DFT results

| Compound | Symmetry | Functional | Remark | E<sub>f</sub> [eV per atom] |
|---|---|---|---|---|
| orthorhombic SiGe<sub>7</sub> | Amm2, orthorhombic | LDA | - | 0.11 |
| trigonal Zn<sub>6</sub>Se<sub>5</sub>Te | P3m1, trigonal | revPBE | doubtful: it includes the strain energy of another functional's geometry | -0.64 |